Computed values

At the HSE level, Ca2SnS3O (Pmc21) shows a volume of 20.4 Å³/atom.
According to N12, the (110) surface of Ta3Mo2 (I4/mmm) (4.5 Å film) has a theoretical band-gap energy of 0.00 eV.
According to r²SCAN, V_F⁰ (3-fold site) in Sr2CuF6 (Cmce) (36-atom cell, chemical potentials of the pure elements) (remark: doubtful: it includes the strain energy of another functional's geometry) has a ΔE_f of 4.34 eV.
According to GGA-PBEsol, Ca3ScCu4 (P4/mmm) has a volume of 20.1 Å³/atom.
According to GGA-PBEsol, V_Pt⁰ (site 4 of 4) in Y3Pt8Cu (P1) (periodic cell with 36 atoms) has an average outward relaxation of the first-neighbor shell around the defect of -0.056 Å and a maximum host-atom displacement of 0.254 Å.
At the LDA level, As substituting for Se (site 2 of 2) in Cd2Hg3S3Se2 (Imm2) (1 in 6) (remark: doubtful: it includes the strain energy of another functional's geometry) shows a ΔE_sub of 1.57 eV.
At the LDA+SOC level, BaCaIrZn6 (P3m1) (remark: doubtful: the cell and its end members may not have kept one structure) shows an alloy formation enthalpy from the P-3m1 parent compounds Ca2IrZn6 and Ba2IrZn6 of 37.02 meV atom⁻¹.
According to LDA, a neutral Sb vacancy (site 2 of 2) in Al6PAs3Sb2 (Pm) (24-atom cell, from the pure elements) (remark: doubtful: it includes the strain energy of another functional's geometry) has a ΔE_f of 3.22 eV.
According to r²SCAN, Y_Ga⁰ in YAu2Ga2 (I4/mmm) (periodic cell with 25 atoms) has a DOS within ~0.4 eV of E_F of 0.405 states/eV per atom.
At the MS1 level, the (001) surface of Mg2GeSi2O8 (C2/m) (7.6 Å film) shows a theoretical E_g (direct) of 2.842 eV.
At the MACE-MPA-0 (machine-learned potential) level, a neutral Ir vacancy in DyIr2Si2 (I4/mmm) (25-atom cell, from the pure elements) shows a ΔE_f of 2.33 eV.
According to r²SCAN, Cd3HgSn2Si2P8 (C2) has an alloy formation enthalpy from the Ama2 parent compounds Hg2SnSiP4 and Cd2SnSiP4 of 0.528 meV atom⁻¹.
At the SevenNet-l3i5 (machine-learned potential) level, CaPtPdGa5 (Imm2) shows a volume of 18.6 Å³/atom.
At the MACE-MPA-0 (machine-learned potential) level, Sr2ScZrO6 (P21/c) (remark: without LO-TO splitting) shows a top zone-centre optical mode of 673 1/cm.
According to HISS, CuAl3 (P-3m1) (remark: doubtful: differences from other cells or methods may come from unequal k-meshes, smearings or other settings) has a DOS within ~0.4 eV of E_F of 0.263 states/eV per atom.
According to r2SCAN+SOC, W_Bi in PtBiSe (P213) (site fraction 1/8) (remark: doubtful: it includes the strain energy of another functional's geometry) has a ΔE_sub of 2.54 eV.
According to PET-OMat-S (machine-learned potential), Sc3Ru2IrAl3 (P-62m) has a K_0 of 127 GPa.
At the GGA-PBEsol level, the (11-20) LaYO2 surface (R-3m) (13.4 Å thick film) shows a surface energy γ of 0.87 J/m^2.
According to MVS, Mg4PtSi2 (R-3m) has a DOS within ~0.2 eV of E_F of 0.346 states/eV per atom.
According to EAM (force field), the (100) Ti2Ag surface (I4/mmm) (4.4 Å thick film) has a surface energy γ of 1.40 J/m^2.
According to optB86b-vdW, As_P in SrRh2P2 (I4/mmm) (site fraction 1/10) (remark: doubtful: it includes the strain energy of another functional's geometry) has a ΔE_sub of 0.41 eV.
According to HSE, Ta substituting for Ti in L12 TiPt3 (Pm-3m) (1 in 8) has a DOS within ~0.4 eV of E_F of 0.511 states/eV per atom.
At the GGA-PBEsol level, Rb2ReBr6 (Fm-3m) (remark: not the ground state) shows an E_form of -1.14 eV/atom.
At the optPBE-vdW level, Si_Al in AuAl (I4/mcm) (site fraction 1/16) shows a DOS within ~0.4 eV of E_F of 0.256 states/eV per atom.
According to HSE, Ge5Si3 (Pm) has a theoretical width of the largest electronic gap close to E_F of 0.801 eV and a theoretical E_LUMO − E_HOMO of 0.801 eV.
At the r2SCAN+rVV10 level, Ge substituting for Co in Cr2CoGaO6 (R3) (1 in 4) (remark: doubtful: the cells may be in different spin or electronic states, so their differences needn't come from the stated change) shows a theoretical width of the largest electronic gap close to E_F of 1.330 eV.
At the r²SCAN level, a neutral Ti-on-V antisite (site 1 of 2) in TiV5Sb2 (P-4m2) (32-atom cell, from the pure elements) shows a ΔE_f of -0.06 eV.
According to HSE, the (11-20) YScCSe surface (P63mc) (5.4 Å thick film) (remark: doubtful: this k-mesh is coarse for a metal) has an electron affinity (EA) of 3.01 eV.
According to HSE, ZnIn3AsTe4 (P1) has a theoretical width of the largest electronic gap close to E_F of 1.490 eV and a theoretical E_LUMO − E_HOMO of 1.490 eV.
According to rMS-RPBEl, Cd_Ga in TiIrZnGa (F-43m) (site fraction 1/8) has a ΔE_sub of 1.18 eV.
At the SevenNet-l3i5 (machine-learned potential) level, CoNi2Cu (I4/mmm) shows an elastic constant C44 of 125.6 GPa, a VRH Poisson's ratio of 0.337, a longitudinal acoustic velocity (polycrystalline average) of 6.121 km/s, a transverse sound velocity v_t of the polycrystalline aggregate of 3.037 km/s and a Debye temperature Θ_D from the average sound velocity of 456.7 K.
According to HSE, the (110) CdHgTe2 surface (I-42d) (11.5 Å thick film) has a theoretical E_g (direct) of 1.482 eV.